formula & space group & system & functional & result \\
\hline
disilicon dinitride oxide & Cmc21 & substitutional As impurity at the O site (As_O) & DD-RSH-CAM & r_min(As–Si), charge state q = 0 2.25 Å; As dopant offset from the lattice site at q = 0 1.05 Å; r_min(As–Si), charge state q = -1 2.18 Å; As dopant offset from the lattice site at q = -1 1.05 Å \\
zirconium silicate & I41/amd & substitutional As impurity at the O site (As_O) & DFT-HSE06 & r_min(As–Si), charge state q = 0 2.11 Å; As dopant offset from the lattice site at q = 0 0.31 Å; r_min(As–Si), charge state q = -1 2.07 Å; As dopant offset from the lattice site at q = -1 0.64 Å \\
silicon & - & As interstitial (As_i) & DFT-HSE06 & r_min(As–Si), charge state q = +1 2.34 Å; r_min(As–Si), charge state q = 0 2.28 Å; r_min(As–Si), charge state q = -1 2.22 Å \\
ordered Ge0.25Si0.75 & P-4m2 & As interstitial (As_i), an ordered alloy & DD-RSH-CAM & r_min(As–Si), charge state q = +1 2.32 Å; r_min(As–Si), charge state q = 0 2.27 Å; r_min(As–Si), charge state q = -1 2.26 Å \\